ZnO (P63mc) with Nb on 1.39% of the Zn sites (5.9×10²⁰ cm⁻³), periodic array of neutral dopants, at the undoped r2SCAN lattice, site symmetry m, no spin-orbit coupling / DFT-r2SCAN (remark: not checked against measurements; another form is close in energy, and other methods may prefer it) / share of the conduction band edge on Nb: 0.6 % / spin splitting of the conduction band edge (minority minus majority): 0.010 eV